Simulation summary

the gas-phase dissociation MnCp(CO)2(OH2) → MnCp(CO)2 + H2O; r2SCAN-D4//ωB97X-D3(BJ) (remark: not checked against measurements; a ground state's spin is unsure); bond dissociation energy (BDE) at 0 K 0.71 eV
gas-phase dissociation SePhCl → SeCl + Ph; ωB97M-V//ωB97X-D3(BJ) (remark: not checked against measurements); bond dissociation energy (BDE) at 0 K 3.09 eV
the gas-phase dissociation NbF5(py) → NbF4(py) + F, py: pyridine; ωB97M-V//ωB97X-D3(BJ) (remark: not checked against measurements); bond dissociation energy (BDE) at 0 K 5.35 eV
gas-phase dissociation SbCl3(PMe3) → SbCl3 + PMe3; r2SCAN-D4//ωB97X-D3(BJ) (remark: not checked against measurements); bond dissociation energy (BDE) at 0 K 0.75 eV
gas-phase dissociation CrO2H(NMe2) → CrO2H + NMe2; ωB97M-V//ωB97X-D3(BJ) (remark: not checked against measurements; unsure, as CCSD(T) disagrees; the double hybrid and the other functionals disagree); bond dissociation energy (BDE) at 0 K 3.07 eV
gas-phase dissociation TeH(NEt2) → TeH + NEt2; ωB97M-V//ωB97X-D3(BJ) (remark: not checked against measurements); bond dissociation energy (BDE) at 0 K 1.58 eV
gas-phase dissociation As(NH2)(NHtBu)2 → As(NH2)(NHtBu) + NHtBu; r2SCAN-D4//ωB97X-D3(BJ) (remark: not checked against measurements); bond dissociation energy (BDE) at 0 K 2.51 eV
gas-phase dissociation BPhCl2 → BCl2 + Ph; PBE0-D3(BJ)//ωB97X-D3(BJ) (remark: not checked against measurements); bond dissociation energy (BDE) at 0 K 4.97 eV
gas-phase dissociation Ti(NCO)(NMe2)3 → Ti(NCO)(NMe2)2 + NMe2; ωB97M-V//ωB97X-D3(BJ) (remark: not checked against measurements); bond dissociation energy (BDE) at 0 K 3.24 eV
gas-phase dissociation La(NMe2)2(OH) → La(NMe2)2 + OH; r2SCAN-D4//ωB97X-D3(BJ) (remark: not checked against measurements); bond dissociation energy (BDE) at 0 K 5.01 eV
the gas-phase dissociation LaEt3 → LaEt2 + C2H5; B2GP-PLYP-D3(BJ)//ωB97X-D3(BJ) (remark: not checked against measurements); bond dissociation energy (BDE) at 0 K 2.68 eV
WOCl4·OC4H8 → WOCl4 + OC4H8 (gas phase), thf: tetrahydrofuran; r2SCAN-D4//ωB97X-D3(BJ) (remark: not checked against measurements); bond dissociation energy (BDE) at 0 K 0.84 eV